Computed values

r2SCAN+SOC predicts that Fe2TiZn (#123) has a magnetic anisotropy energy of 0.27 meV per magnetic atom and a magnetic anisotropy field of 6.6 T.
r2SCAN+SOC gives ClMnSbSe2 (#12) a magnetic anisotropy energy of 0.0080 meV per magnetic atom.
r2SCAN+SOC gives ScVGe (I4/mmm) a magnetic anisotropy energy of 0.085 meV per magnetic atom.
r2SCAN+SOC gives Nb2TaTe8V (#160) a magnetic anisotropy energy of -3.4 meV per magnetic atom.
r2SCAN+SOC predicts that CoPtTiZn (#216) has a magnetic anisotropy energy of -0.57 meV per magnetic atom.
r2SCAN+SOC gives LaCo2SiP (I4mm) a magnetic anisotropy energy of -0.29 meV per magnetic atom.
r2SCAN+SOC predicts that MgHf4Co5 (P4/mmm) has a magnetic anisotropy energy of 0.40 meV per magnetic atom.
r2SCAN+SOC predicts that AsCoLi (#129) has a magnetic anisotropy energy of 0.18 meV per magnetic atom.
r2SCAN+SOC predicts that Cl5MnRb3 (#140) has a magnetic anisotropy energy of -0.0017 meV per magnetic atom.
r2SCAN+SOC predicts that Cu2Ni5Zn2 (#2) has a magnetic anisotropy energy of 0.036 meV per magnetic atom.
r2SCAN+SOC gives GaInMnO4 (#74) a magnetic anisotropy energy of 0.0067 meV per magnetic atom.
r2SCAN+SOC predicts that C2FeKO6 (#148) has a magnetic anisotropy energy of 0.018 meV per magnetic atom.